First-principles data

| formula | symmetry | system | method | result |
|---|---|---|---|---|
| Ru2Cl5Br | #38 | selenium substituting for chlorine (site 1 of 3), substituted fraction x = 1/20 | rev-vdW-DF2 | density of states within about 0.4 eV of the Fermi energy 0.711 states/eV per atom |
| W2Ir3Co3 | #187 | neutral antisite iridium on the cobalt sublattice, calculated in a cell of 24 atoms | HSE06 hybrid DFT | density of states within about 0.4 eV of the Fermi energy 0.275 states/eV per atom; spin polarization near E_F 6.00 %; maximum spin magnetic moment on a single atom 1.857 μ_B |
| CaSi2 | #141 | hafnium substituting for calcium, substituted fraction x = 1/10 | DFT (PBEsol) | density of states within about 0.4 eV of the Fermi energy 0.300 states/eV per atom |
| Ni3Si | #221 | arsenic substituting for nickel, substituted fraction x = 1/24 | HSE06 hybrid DFT | density of states within about 0.4 eV of the Fermi energy 0.363 states/eV per atom |
| Sc2Mn3Al | #166 | - | AM05 | density of states within about 0.4 eV of the Fermi energy 0.988 states/eV per atom |
| ZrRhPdNi | #47 | - | DFT (PBEsol) | density of states within about 0.4 eV of the Fermi energy 0.816 states/eV per atom; spin polarization near E_F -8.82 %; maximum spin magnetic moment on a single atom 0.159 μ_B |
| KEuSiS4 | P21/m | - | HSE06 hybrid DFT | density of states within about 0.4 eV of the Fermi energy 0.205 states/eV per atom; spin polarization near E_F 89.16 %; maximum spin magnetic moment on a single atom 6.340 μ_B |
| WTaMoRu5 | #8 | - | SG4 | density of states within about 0.4 eV of the Fermi energy 0.892 states/eV per atom; ΔH_mix relative to WMo2Ru5 (Fmm2) and WTa2Ru5 (Fmm2) -0.845 meV per atom |